{"compound": "IrAl intermetallic", "space_group": "Pm-3m", "system": "N(i) defect, another low site, N next to 4 Al and 2 Ir, 1.50 Å from the nearest ideal Ir site", "method": "r²SCAN", "remark": "not checked against measurements; the real crystal is probably full of vacancies, unlike this ideal one", "relative energy (above r2SCAN's most stable site, which has N next to 4 Al and 2 Ir; without zero-point energy) [eV]": 0.01}
{"compound": "gas-phase reaction Ru(C6H6)(C4H6) → Ru(C4H6) + C6H6", "system": "C4H6: butadiene", "method": "CCSD(T)//PBE0-D3(BJ)", "remark": "not checked against measurements", "bond dissociation enthalpy at 298 K [kJ/mol]": 328.9}